First-principles data

Q: What does vdW-DF-C09 give for Fe₅Co₂PdNi₂ (P4/mmm, tetragonal)?
A: The net spin moment is 1.88 μB/atom.

Q: What does vdW-DF give for BaPbZr₂O₆ (Pmm2, orthorhombic) ((001) biaxial strain, ε = -3%)?
A: The calculated band gap Eg is 3.61 eV.

Q: What does PBE+U give for Li2GdIn4 (Pnma)?
A: The mean atomic volume is 22.6 Å³/atom.

Task: estimate the PBE+SOC result for MgBe₄SSe₄ (Imm2, orthorhombic).
Answer: calculated lowest direct bandgap 2.475 eV

Task: estimate the PET-OMAD-S (machine-learned potential) result for WTiO4 (Pmmm).
Answer: mean atomic volume 10.8 Å³/atom

Q: What does PW91 give for ordered Sn₀.₅Ge₀.₅ (P6₃/mmc, hexagonal) (remark: doubtful: it includes the strain energy of another functional's geometry)?
A: The energy relative to the P2/c phase is 38.36 meV per atom.

Q: What does DFT-PBEsol give for CsVMo₂O₈ (P3̄m1, trigonal)?
A: The net spin moment is 0.17 μB/atom.

Q: What does rSCAN give for ordered Hf₀.₆Ti₀.₄N (R3̄m, rhombohedral) (remark: doubtful: it includes the strain energy of another functional's geometry)?
A: The E_f is -1.98 eV atom⁻¹.